HSE06 on r²SCAN geometries predicts that an O atom (bonded to 2 Ga and 2 Zn at 1.87 to 2.50 Å) in amorphous mixed oxide of indium, gallium and zinc in the atomic proportions 1:4:1 (undefected host, quenched structure no. 7) (remark: such values missed their lab check; a learned potential made the glass) has an oxygen-17 quadrupolar coupling C_Q of 4.62 MHz. LAK on r²SCAN geometries gives an O atom (bonded to 2 In, 1 Ga and 1 Zn; 3.41 Å from the defect) at interstitial H (charge +1; as a hydroxyl; nearest metals Ga at 2.4 Å, Zn at 2.5 Å, In at 2.6 Å, In at 3.1 Å and Zn at 3.1 Å) in melt-quenched amorphous InGaZnO4 (quench rate 3 K/ps) (remark: such values missed their lab check; a learned potential made the glass) an oxygen-17 quadrupolar coupling C_Q of 1.43 MHz. HSE06 on r²SCAN geometries predicts that an O atom (bonded to 2 Ga and 1 Zn; 2.55 Å from the defect) at an O vacancy with one H 2.9 Å away (charge -1; as H on metal; the missing O was bonded to 1 In, 1 Ga and 2 Zn; the metals nearest to the vacant site are Ga at 1.7 Å, In at 1.9 Å, Zn at 2.2 Å, Zn at 2.3 Å and In at 3.6 Å) in amorphous mixed oxide of indium, gallium and zinc in the atomic proportions 3:2:1 (remark: such values missed their lab check; a learned potential made the glass; it may ionize in a larger cell; metals trap two of the electrons, and in HSE06 such forms are almost never as stable as charge +1) has an oxygen-17 quadrupolar coupling C_Q of 5.90 MHz. HSE06 on r²SCAN geometries predicts that an O atom (bonded to 2 In, 1 Ga and 1 Zn; 2.73 Å from the defect) at an O vacancy holding one H (charge +1; as H on metal; the missing O was bonded to 2 In and 2 Zn; nearest metals Zn at 2.0 Å, In at 2.1 Å, In at 2.4 Å, Zn at 2.5 Å and Zn at 3.5 Å) in amorphous In-Ga-Zn oxide (In:Ga:Zn = 2:1:3) (remark: such values missed their lab check; a learned potential made the glass) has an oxygen-17 quadrupolar coupling C_Q of -2.24 MHz. HSE06 on r²SCAN geometries gives an O atom (bonded to 1 Ga and 2 Zn at 1.81 to 1.91 Å) in amorphous gallium zinc oxide with an atomic Ga:Zn ratio of 1:1 (undefected host, quenched structure no. 7) (remark: such values missed their lab check; a learned potential made the glass) an oxygen-17 quadrupolar coupling C_Q of 4.98 MHz. DFT (r2SCAN) gives an O atom (bonded to 1 Ga and 3 Zn; 2.39 Å from the defect) at interstitial H (charge -1; as H on metal; nearest metals Ga at 1.7 Å, Ga at 1.8 Å, Zn at 2.7 Å, Zn at 3.0 Å and Ga at 3.1 Å) in amorphous gallium zinc oxide with an atomic Ga:Zn ratio of 2:1 (remark: such values missed their lab check; a learned potential made the glass; usually not the lowest form at this charge) an oxygen-17 quadrupolar coupling C_Q of 2.05 MHz and an asymmetry parameter of the nuclear quadrupole interaction of 0.18. HSE06 on r²SCAN geometries gives an O atom (bonded to 1 In and 2 Ga; 3.27 Å from the defect) at an O vacancy (charge +2; the missing O was bonded to 1 In and 2 Ga; nearest metals Ga at 2.1 Å, In at 2.3 Å, Ga at 2.4 Å, Ga at 3.0 Å and In at 3.5 Å) in amorphous indium gallium oxide with an atomic In:Ga ratio of 1:1 (remark: such values missed their lab check; a learned potential made the glass) an oxygen-17 quadrupolar coupling C_Q of 6.19 MHz. HSE06 on r²SCAN geometries predicts that an O atom (bonded to 2 In and 2 Zn at 1.95 to 2.27 Å) in amorphous mixed oxide of indium, gallium and zinc in the atomic proportions 1:3:6 (undefected host, quenched structure no. 6) (remark: such values missed their lab check; a learned potential made the glass) has an oxygen-17 quadrupolar coupling C_Q of -2.72 MHz. DFT (r2SCAN) predicts that an O atom (bonded to 3 In and 1 Zn; 3.40 Å from the defect) at an O vacancy with one H 4.0 Å away (charge -1; as H on metal; the missing O was bonded to 2 In and 2 Zn; the metals nearest to the vacant site are Ga at 1.6 Å, In at 1.6 Å, Zn at 2.1 Å, Ga at 3.2 Å and Zn at 3.4 Å) in amorphous In-Ga-Zn oxide (In:Ga:Zn = 3:1:1) (remark: such values missed their lab check; a learned potential made the glass; it may ionize in a larger cell; metals trap two of the electrons, and in HSE06 such forms are almost never as stable as charge +1) has an oxygen-17 quadrupolar coupling C_Q of -1.76 MHz and an asymmetry parameter of the nuclear quadrupole interaction of 0.70. LAK on r²SCAN geometries predicts that an O atom (bonded to 1 In and 2 Ga; to 1 In and 3 Ga without the defect; 2.90 Å from the defect) at an O vacancy holding one H (charge -1; as H on metal; the missing O was bonded to 3 Ga; nearest metals Ga at 2.0 Å, Ga at 2.2 Å, Ga at 2.2 Å, Ga at 3.4 Å and In at 3.5 Å) in amorphous In-Ga oxide (In:Ga = 1:5) (remark: such values missed their lab check; a learned potential made the glass; it may ionize in a larger cell; metals trap two of the electrons, and in HSE06 such forms are almost never as stable as charge +1) has an oxygen-17 quadrupolar coupling C_Q of 3.39 MHz. HSE06 on r²SCAN geometries predicts that an O atom (bonded to 3 In and 1 Zn at 1.94 to 2.23 Å) in amorphous In-Zn oxide (In:Zn = 2:1) (defect-free, quenched sample 5) (remark: such values missed their lab check; a learned potential made the glass) has an oxygen-17 quadrupolar coupling C_Q of -1.54 MHz. DFT (r2SCAN) gives an O atom (bonded to 1 In, 1 Ga and 1 Zn; 3.60 Å from the defect) at an O vacancy (charge 0; the missing O was bonded to 1 In and 2 Ga; nearest metals Ga at 1.7 Å, Ga at 1.8 Å, In at 2.6 Å, In at 3.2 Å and Zn at 3.5 Å) in amorphous mixed oxide of indium, gallium and zinc in the atomic proportions 2:3:1 (remark: such values missed their lab check; a learned potential made the glass) an oxygen-17 quadrupolar coupling C_Q of 4.75 MHz and an asymmetry parameter of the nuclear quadrupole interaction of 0.87. LAK on r²SCAN geometries gives an O atom (bonded to 3 Zn; to 1 In and 3 Zn without the defect; 2.67 Å from the defect) at interstitial H (charge -1; as a hydroxyl; nearest metals Zn at 2.5 Å, Zn at 2.5 Å, In at 2.7 Å, Zn at 2.7 Å and Zn at 2.8 Å) in amorphous mixed oxide of indium, gallium and zinc in the atomic proportions 1:1:4 (remark: such values missed their lab check; a learned potential made the glass; metals trap two of the electrons, and in HSE06 such forms are almost never as stable as charge +1; includes a lasting rearrangement of the glass) an oxygen-17 quadrupolar coupling C_Q of 2.86 MHz. DFT (r2SCAN) gives an O atom (bonded to 4 In; 3.40 Å from the defect) at interstitial H (charge -1; as a hydroxyl; nearest metals Zn at 2.5 Å, Zn at 2.6 Å, Ga at 2.7 Å, In at 2.9 Å and Zn at 3.0 Å) in amorphous In-Ga-Zn oxide (In:Ga:Zn = 1:1:2) (remark: such values missed their lab check; a learned potential made the glass; metals trap two of the electrons, and in HSE06 such forms are almost never as stable as charge +1; includes a lasting rearrangement of the glass) an oxygen-17 quadrupolar coupling C_Q of -2.47 MHz and an asymmetry parameter of the nuclear quadrupole interaction of 0.23. LAK on r²SCAN geometries gives an O atom (bonded to 2 In and 1 Ga; 3.47 Å from the defect) at interstitial H (charge -1; as H on metal; nearest metals Ga at 1.5 Å, Ga at 2.8 Å, Ga at 3.0 Å, Ga at 3.3 Å and In at 3.4 Å) in amorphous indium gallium oxide with an atomic In:Ga ratio of 1:2 (remark: such values missed their lab check; a learned potential made the glass; usually not the lowest form at this charge) an oxygen-17 quadrupolar coupling C_Q of 4.59 MHz. DFT (r2SCAN) predicts that an O atom (bonded to 2 In and 2 Zn; 3.72 Å from the defect) at an O vacancy (charge +2; the missing O was bonded to 2 In and 2 Zn; nearest metals Zn at 1.8 Å, Zn at 2.0 Å, In at 2.4 Å, In at 2.4 Å and Ga at 3.1 Å) in amorphous mixed oxide of indium, gallium and zinc in the atomic proportions 5:1:3 (remark: such values missed their lab check; a learned potential made the glass; includes a lasting rearrangement of the glass) has an oxygen-17 quadrupolar coupling C_Q of -2.02 MHz and an asymmetry parameter of the nuclear quadrupole interaction of 0.49. DFT (r2SCAN) predicts that an O atom (bonded to 2 In and 1 Ga; 3.09 Å from the defect) at interstitial H (charge -1; as H on metal; nearest metals In at 1.8 Å, In at 2.0 Å, In at 3.0 Å, In at 3.4 Å and Ga at 3.5 Å) in amorphous indium gallium oxide with an atomic In:Ga ratio of 2:1 (remark: such values missed their lab check; a learned potential made the glass; usually not the lowest form at this charge; includes a lasting rearrangement of the glass) has an oxygen-17 quadrupolar coupling C_Q of 5.29 MHz and an asymmetry parameter of the nuclear quadrupole interaction of 0.21. HSE06 on r²SCAN geometries predicts that an O atom (of a hydroxyl; neighbours Ga at 1.85 Å (which has 4 O), Ga at 1.93 Å (5 O); H at 1.021 Å; 1.02 Å from the defect) at interstitial H (charge +1; as a hydroxyl; nearest metals Ga at 2.3 Å, Ga at 2.3 Å, Ga at 2.5 Å, Ga at 2.5 Å and Ga at 3.1 Å) in amorphous Ga2O3 (remark: such values missed their lab check; a learned potential made the glass) has an oxygen-17 quadrupolar coupling C_Q of 6.01 MHz and an asymmetry parameter of the nuclear quadrupole interaction of 0.44. HSE06 on r²SCAN geometries gives an O atom (bonded to 1 In and 3 Zn; 3.32 Å from the defect) at interstitial H (charge +1; as a hydroxyl; nearest metals Zn at 2.4 Å, In at 2.7 Å, In at 2.7 Å, In at 2.8 Å and Zn at 2.9 Å) in amorphous mixed oxide of indium, gallium and zinc in the atomic proportions 2:1:2 (remark: such values missed their lab check; a learned potential made the glass) an oxygen-17 quadrupolar coupling C_Q of 3.49 MHz. DFT (r2SCAN) gives an O atom (bonded to 2 In and 2 Zn; 2.79 Å from the defect) at interstitial H (charge -1; as H on metal; nearest metals Zn at 1.6 Å, Zn at 1.8 Å, Zn at 3.0 Å, Zn at 3.6 Å and Ga at 3.7 Å) in amorphous mixed oxide of indium, gallium and zinc in the atomic proportions 3:1:2 (remark: such values missed their lab check; a learned potential made the glass; usually not the lowest form at this charge; includes a lasting rearrangement of the glass; the sign means little, as η is near 1) an oxygen-17 quadrupolar coupling C_Q of 1.35 MHz and an asymmetry parameter of the nuclear quadrupole interaction of 0.99. DFT (r2SCAN) gives an O atom (bonded to 2 In and 2 Zn; 3.31 Å from the defect) at an O vacancy (charge 0; the missing O was bonded to 2 In and 2 Zn; nearest metals In at 1.6 Å, Zn at 1.9 Å, In at 2.2 Å, Zn at 2.7 Å and In at 3.8 Å) in amorphous indium zinc oxide with an atomic In:Zn ratio of 5:1 (remark: such values missed their lab check; a learned potential made the glass; it may ionize in a larger cell) an oxygen-17 quadrupolar coupling C_Q of 1.23 MHz and an asymmetry parameter of the nuclear quadrupole interaction of 0.84. LAK on r²SCAN geometries predicts that an O atom (bonded to 2 In and 1 Ga; 3.17 Å from the defect) at interstitial H (charge -1; as H on metal; nearest metals In at 1.8 Å, In at 2.1 Å, In at 2.8 Å, In at 2.9 Å and In at 3.5 Å) in amorphous In-Ga oxide (In:Ga = 3:1) (remark: such values missed their lab check; a learned potential made the glass; usually not the lowest form at this charge) has an oxygen-17 quadrupolar coupling C_Q of 4.48 MHz. HSE06 on r²SCAN geometries gives an O atom (bonded to 3 In at 2.07 to 2.21 Å) in amorphous In2O3 (undefected host, quenched structure no. 6) (remark: such values missed their lab check; a learned potential made the glass) an oxygen-17 quadrupolar coupling C_Q of 3.54 MHz. DFT (r2SCAN) predicts that an O atom (bonded to 2 Ga and 1 Zn; 3.48 Å from the defect) at interstitial H (charge -1; as a hydroxyl; nearest metals Ga at 2.5 Å, Ga at 2.8 Å, Ga at 2.8 Å, Ga at 2.8 Å and Zn at 3.2 Å) in amorphous gallium zinc oxide with an atomic Ga:Zn ratio of 5:1 (remark: such values missed their lab check; a learned potential made the glass; metals trap two of the electrons) has an oxygen-17 quadrupolar coupling C_Q of 5.02 MHz and an asymmetry parameter of the nuclear quadrupole interaction of 0.51. HSE06 on r²SCAN geometries predicts that an O atom (bonded to 3 Ga; 2.71 Å from the defect) at an O vacancy with one H 3.9 Å away (charge -1; as H on metal; the missing O was bonded to 2 Ga and 1 Zn; the metals nearest to the vacant site are Zn at 1.2 Å, Ga at 1.8 Å, Ga at 2.2 Å, Zn at 3.1 Å and Zn at 3.6 Å) in amorphous In-Ga-Zn oxide (In:Ga:Zn = 1:3:2) (remark: such values missed their lab check; a learned potential made the glass; metals trap two of the electrons, and in HSE06 such forms are almost never as stable as charge +1; includes a lasting rearrangement of the glass) has an oxygen-17 quadrupolar coupling C_Q of 5.79 MHz. HSE06 on r²SCAN geometries predicts that an O atom (bonded to 2 In and 2 Zn; 2.73 Å from the defect) at an O vacancy with one H 3.7 Å away (charge -1; as H on metal; the missing O was bonded to 2 In and 2 Zn; the metals nearest to the vacant site are Zn at 1.8 Å, In at 2.0 Å, Zn at 2.3 Å, In at 2.7 Å and In at 3.4 Å) in amorphous In-Ga-Zn oxide (In:Ga:Zn = 5:1:6) (remark: such values missed their lab check; a learned potential made the glass; it may ionize in a larger cell; metals trap two of the electrons, and in HSE06 such forms are almost never as stable as charge +1) has an oxygen-17 quadrupolar coupling C_Q of -1.96 MHz. DFT (r2SCAN) predicts that an O atom (bonded to 2 Ga and 2 Zn; 3.97 Å from the defect) at an O vacancy holding two H (charge 0; as two H on metals; the missing O was bonded to 1 In, 1 Ga and 1 Zn; nearest metals Zn at 1.8 Å, Ga at 2.1 Å, In at 2.6 Å, Ga at 3.1 Å and Ga at 3.2 Å) in amorphous mixed oxide of indium, gallium and zinc in the atomic proportions 1:2:1 (remark: such values missed their lab check; a learned potential made the glass) has an oxygen-17 quadrupolar coupling C_Q of 3.94 MHz and an asymmetry parameter of the nuclear quadrupole interaction of 0.23. LAK on r²SCAN geometries predicts that an O atom (bonded to 1 In and 2 Zn; 3.74 Å from the defect) at an O vacancy (charge 0; the missing O was bonded to 1 In and 2 Zn; nearest metals Zn at 1.4 Å, Zn at 1.7 Å, In at 1.9 Å, Zn at 3.4 Å and Zn at 3.5 Å) in amorphous In-Zn oxide (In:Zn = 1:1) (remark: such values missed their lab check; a learned potential made the glass) has an oxygen-17 quadrupolar coupling C_Q of 4.48 MHz. HSE06 on r²SCAN geometries predicts that an O atom (bonded to 1 Ga and 3 Zn; 2.44 Å from the defect) at an O vacancy holding one H (charge -1; as H on metal; the missing O was bonded to 5 Zn; nearest metals Zn at 2.0 Å, Zn at 2.0 Å, Zn at 2.2 Å, Zn at 2.4 Å and Zn at 2.5 Å) in amorphous Ga-Zn oxide (Ga:Zn = 1:5) (remark: such values missed their lab check; a learned potential made the glass; it may ionize in a larger cell; metals trap two of the electrons, and in HSE06 such forms are almost never as stable as charge +1) has an oxygen-17 quadrupolar coupling C_Q of -3.50 MHz. DFT (r2SCAN) gives an O atom (bonded to 1 In and 3 Zn at 1.93 to 2.20 Å) in amorphous In-Zn oxide (In:Zn = 1:2) (defect-free, quenched sample 7) (remark: such values missed their lab check; a learned potential made the glass) an oxygen-17 quadrupolar coupling C_Q of 1.16 MHz and an asymmetry parameter of the nuclear quadrupole interaction of 0.40. DFT (r2SCAN) gives an O atom (neighbours Ga at 1.92 Å (which has 4 O), Ga at 1.93 Å (4 O), Zn at 1.94 Å (3 O); 2.93 Å from the defect) at an O vacancy holding one H (charge +1; as H on metal; the missing O was bonded to 1 Ga and 3 Zn; nearest metals Ga at 1.9 Å, Zn at 2.0 Å, Zn at 2.5 Å, Zn at 2.6 Å and Zn at 3.5 Å) in amorphous gallium zinc oxide with an atomic Ga:Zn ratio of 1:2 (remark: such values missed their lab check; a learned potential made the glass) an oxygen-17 quadrupolar coupling C_Q of 3.94 MHz and an asymmetry parameter of the nuclear quadrupole interaction of 0.47.